DFT results

- RbF4 (#1): r2SCAN meta-GGA elastic constant (C45) 3.5 GPa, elastic constant (C46) -0.4 GPa, elastic constant (C56) 2.0 GPa
- Sc2CuGa3 (#69): r2SCAN meta-GGA formation energy -0.60 eV/atom